Calculated properties

Task: estimate the ωB97M-V//ωB97X-D3(BJ) result for gaseous BMe(OH2) (name: aqua(methyl)boron).
Answer: ΔE$_{relax}$ (cation, neutral geometry → cation geometry) -2.97 eV

Task: estimate the r²SCAN+rVV10 result for one Cr atom on free-standing monolayer GaS with one S vacancy in the upper face (where it lands from above).
Answer: net atomic charge of Cr from Bader analysis 0.71 e, atomic moment of chromium by Hirshfeld analysis 4.02 μ_B, total magnetization 4 μ_B, shortest Cr-Ga distance 2.49 Å and shortest Cr-S distance 2.57 Å

Q: What does r²SCAN+rVV10 give for antipolar orthorhombic (Pbca) ZrO2 with Lu on 6.25% of the cation sites and Nb on 6.25% of the cation sites (stress-free, one quasi-random Zr28Lu2Nb2O64 cell) (remark: not checked against measurements)?
A: The calculated bandgap energy (counting any defect levels) is 3.59 eV.

Q: What does DFT-r2SCAN give for an O atom (bonded to 2 In and 1 Ga; 3.03 Å from the defect) at interstitial H (charge -1; as a hydroxyl; nearest metals Zn at 2.4 Å, In at 2.5 Å, In at 2.5 Å, In at 2.6 Å and Ga at 2.9 Å) in low-density non-crystalline InGaZnO$_{4}$ (mass density 5.53 g/cm³) (remark: such values missed their lab check; a learned potential made the glass; it may ionize in a larger cell; metals trap two of the electrons, and in HSE06 such forms are almost never as stable as charge +1)?
A: The C_Q(¹⁷O) is 6.84 MHz and the electric-field-gradient (EFG) asymmetry η is 0.31.

Q: What does optB88-vdW//r²SCAN+rVV10 give for MoCl5 adsorbed on a full inhibitor layer of HCOOH (bound by HCOOH + NH2* → CHO2* + NH3; 4.3 per nm²) on amorphous Si$_{3}$N$_{4}$ surface with 4.3 NH$_{2}$ nm⁻² and 4.3 NH nm⁻² (simulation cell cross-section 1.16 nm²) (remark: not checked against measurements; one patch of a glass that a learned potential made; the slab has a lower form)?
A: The E$_{ads}$ of the molecule (negative = bound) is -1.14 eV.

Task: estimate the RPBE result for Mg at the Σ11 (113)[1-10] symmetric tilt grain boundary of fcc Rh (solute coverage of one atom per 0.84 nm²) (remark: the same calculation in r2SCAN missed its lab check).
Answer: E$_{seg}$,min (from a bulk Rh substitutional site, negative if bound) -0.21 eV

Q: What does DFT-PBEsol give for a single Ta adatom on bare tetragonal W2N(001), of the β-Mo2N type (unreacted with the surface) (remark: the same calculation in r2SCAN+rVV10 missed its lab check; rests on an intact structure that is metastable against reacting with the surface; the surface is metastable, as it has a lower form)?
A: The −E$_{ads}$, relative to the free atom (positive for stable adsorption) is 7.33 eV.

Q: What does r²SCAN+rVV10 give for the reaction Cl* + H* → HCl(g) (recombinative desorption; both atoms leave one Ge atom) with both atoms from the first of two neighbouring top atoms that aren't dimerised (GeH-Cl and GeH-H) on otherwise H-covered Si(001)-2×1, with its top three layers of Ge (2.36 nm² cell)?
A: The change in activation barrier due to zero-point energy is -0.10 eV and the zero-point energy correction to the reaction energy to the separated products is -0.06 eV.